Simulation summary

Q: What does r2SCAN give for Sc2In3Ti6S16 (scandium indium titanium sulfide) (#160)?
A: The largest atomic moment is 0.88 μB, the magnetisation is 0.00 T and the lead of parallel spins over the best other order is -15 meV per magnetic atom.